CaKCO3F (No. 187) / vdW-DF-cx / calculated smallest direct gap 4.430 eV